Computed values

| formula | symmetry | case | method | remark | result |
|---|---|---|---|---|---|
| diamond cubic Si | Fd-3m | Al on Si's site next to interstitial Cr, charge 0, spin 5/2, about C3v symmetry, nucleus: Si with 4 Si at 2.36 Å, 4.53 Å from the atom with the most spin, mean of 3 alike | HSE06 | the isotropic part lacks core polarization | isotropic ²⁹Si hyperfine coupling a -2.63 MHz; axial ²⁹Si hyperfine coupling b (A∥ = a + 2b) -0.19 MHz |
| amorphous multicomponent oxide with In, Ga and Zn cations in a mole ratio of 1:3:6 | - | O atom (neighbours Ga at 1.93 Å (which has 4 O), Zn at 1.96 Å (3 O), Zn at 1.97 Å (4 O), In at 2.25 Å (6 O); 2.26 Å from the defect) at an O vacancy (charge 0; the missing O was bonded to 2 In, 1 Ga and 1 Zn; nearest metals Zn at 1.8 Å, In at 1.8 Å, Ga at 2.3 Å, In at 2.6 Å and Zn at 3.3 Å) | LAK on r²SCAN geometries | such values missed their lab check; a learned potential made the glass; it may ionize in a larger cell; the sign means little, as η is near 1 | quadrupole coupling C_Q of ¹⁷O -1.78 MHz; field-gradient asymmetry η 0.89 |
| W/Cu(100) (single adatom, 1.5% biaxial tensile strain) | - | - | transition-state theory on RPBE with r²SCAN+rVV10's prefactor | not checked against measurements; functionals disagree on its spin | rate per path of hopping in the easiest direction (25 °C) 4.8 s⁻¹; rate per path of hopping in the easiest direction (100 °C) 1100 s⁻¹; rate per path of hopping in the easiest direction (250 °C) 520000 s⁻¹; rate per path of hopping in the easiest direction (400 °C) 1.6e+07 s⁻¹ |
| slab model of the orthorhombic Pca21 HfO2 (110) surface (free-standing, 16 cation layers) | - | polar axis c, bare | one-shot HSE06 on r²SCAN+rVV10 orbitals and geometries | not checked against measurements; the k-mesh can miss a band edge | electron affinity (from the bulk band edge, mean of both faces) 0.72 eV |